Computed values

LAK on r2SCAN geometries run on amorphous InGaZnO4, O atom (bonded to 1 In and 2 Ga; 3.46 Å from the defect) at an O vacancy holding one H (charge +1; as H on metal; the missing O was bonded to 2 Ga and 1 Zn; nearest metals Ga at 1.9 Å, Zn at 2.4 Å, Ga at 2.9 Å, Ga at 3.0 Å and In at 3.5 Å) (remark: such values missed their lab check; a learned potential made the glass) finished: ¹⁷O QCC (C_Q) = 4.34 MHz
r2SCAN with semicore states run on amorphous oxide with a metal composition of In:Ga:Zn = 1:3:6, O atom (bonded to 1 Ga and 3 Zn at 1.85 to 2.11 Å), quenched, defect-free, sample ID 3 (remark: such values missed their lab check; a learned potential made the glass; the sign means little, as η is near 1) finished: ¹⁷O QCC (C_Q) = -3.31 MHz
r²SCAN run on amorphous oxide with a metal composition of In:Ga:Zn = 3:1:2, O atom (bonded to 2 In and 1 Ga; 3.79 Å from the defect) at interstitial H (charge +1; as a hydroxyl; nearest metals Ga at 2.7 Å, In at 2.8 Å, In at 2.8 Å, In at 2.8 Å and Zn at 2.9 Å) (remark: such values missed their lab check; a learned potential made the glass; includes a lasting rearrangement of the glass) finished: ¹⁷O QCC (C_Q) = 4.26 MHz, η (EFG) = 0.37